Computed values

ZrIrPt2 (#123), (2 1 2) surface | r2SCAN | vacuum work function 4.5 eV
V5NiRh2 (#115), (1 1 2) surface | r2SCAN | vacuum work function 4.2 eV
Hf3Sb2N2 (#166), (0001) surface | r2SCAN | vacuum work function 4.5 eV
YNiSn3 (#65), (1 1 0) surface, non-spin-polarized | r2SCAN | vacuum work function 4.3 eV
Zr2Ti3N6 (C2/m), (100) surface | r2SCAN | vacuum work function 3.2 eV
TiVB3 (#63), (1 0 1) surface | PBEsol | vacuum work function 4.5 eV
Mn2CoAs3 (#194), (10-13) surface | r2SCAN | vacuum work function 4.4 eV
Ag5Ga6O12 (I-4), (100) surface | r2SCAN | vacuum work function 6.1 eV
Sc2Rh3Al9 (C2/c), (11-1) surface | r2SCAN | vacuum work function 4.1 eV
CoNiSi2 (#31), (1 0 0) surface | r2SCAN | vacuum work function 4.7 eV
Fe3GaB4 (#47), (1 1 0) surface | r2SCAN | vacuum work function 4.7 eV
Hf9C8O2 (#166), (0001) surface | r2SCAN+rVV10 | vacuum work function 5.2 eV
PtTlPb (P4/mbm), (110) surface | r2SCAN+rVV10 | vacuum work function 4.0 eV
V2W (#164), (10-10) surface | r2SCAN | vacuum work function 3.9 eV
Eu2Pd6Si (#166), (10-17) surface | r2SCAN | vacuum work function 4.1 eV
Hf4GaGe (#97), (3 3 2) surface | r2SCAN | vacuum work function 4.2 eV
Ni12Si (#204), (2 1 1) surface | r2SCAN | vacuum work function 4.5 eV
Rh3BO6 (#62), (1 2 1) surface | r2SCAN | vacuum work function 5.6 eV
HfFeCo (#74), (1 0 3) surface | r2SCAN | vacuum work function 4.2 eV
NaBC (#187), (0001) surface | r2SCAN | vacuum work function 3.0 eV
Ni2ZnSn2 (#164), (11-20) surface, non-spin-polarized | r2SCAN | vacuum work function 4.5 eV
Y2GaSn (#11), (0 1 2) surface | r2SCAN | vacuum work function 3.8 eV
Pt8Sb (#139), (3 0 1) surface | r2SCAN | vacuum work function 5.5 eV
Pr5Si4 (#191), (10-10) surface | r2SCAN | vacuum work function 2.6 eV